Computed values

## bulk diffusion of S in fcc Ir
RPBE results
remark: the same calculation in r2SCAN missed its lab check
activation energy including any defect formation: 2.62 eV

## silicon diffusion along the Σ11 (113)[1$\bar{1}$0] symmetric tilt grain boundary in face-centered cubic copper
RPBE results
remark: the same calculation in r2SCAN missed its lab check
activation energy including any defect formation (along [1-10]): 1.15 eV
activation energy including any defect formation (along [33-2]): 1.46 eV
activation energy in the easiest direction minus the bulk's: -0.41 eV
activation energy in the easiest direction minus the bulk's, plus the segregation energy: -0.47 eV

## diffusive transport of zirconium in the bulk of ruthenium
RPBE results
remark: the same calculation in r2SCAN missed its lab check
activation energy including any defect formation: 4.43 eV

## Ir self-diffusion along the coincidence interface of Ir(111) with Ti-terminated TiN(111), matched at 16:13 surface cells, rotated by 13.9°, TiN strained by 0.8% and 0.8%
PBEsol results
remark: the same calculation in r2SCAN missed its lab check; an idealized interface; metastable, as the host can rebuild around the defect
activation energy including any defect formation (along [-101]): 3.83 eV
activation energy including any defect formation (along [1-21]): 3.83 eV
activation energy in the easiest direction minus the bulk's: -0.87 eV

## tungsten diffusion along the Σ11 (113)[1$\bar{1}$0] symmetric tilt grain boundary in face-centered cubic rhodium
PBEsol results
remark: the same calculation in r2SCAN missed its lab check
activation energy including any defect formation (along [1-10]): 2.84 eV
activation energy including any defect formation (along [33-2]): 3.89 eV
activation energy in the easiest direction minus the bulk's: -1.60 eV
activation energy in the easiest direction minus the bulk's, plus the segregation energy: -1.61 eV

## B hopping along the Cu/TiN coincidence interface (Cu(111) ∥ TiN(111), N-terminated), 4:3 lattice match, 30° rotation, strains of -2.4% and -2.4% in TiN
RPBE results
remark: the same calculation in r2SCAN missed its lab check; an idealized interface
activation energy including any defect formation (along [-101]): 0.82 eV
activation energy including any defect formation (along [1-21]): 0.82 eV
activation energy in the easiest direction minus the bulk's: -0.06 eV
activation energy in the easiest direction minus the bulk's, plus the segregation energy: -1.47 eV

## selenium diffusion along the Σ5 (210)[001] symmetric tilt grain boundary in fcc silver
r2SCAN results
remark: this method missed its lab check
activation energy including any defect formation (along [001]): 0.77 eV

## volume diffusion of Sn in BCC Mo
RPBE results
remark: the same calculation in r2SCAN missed its lab check
activation energy including any defect formation: 3.71 eV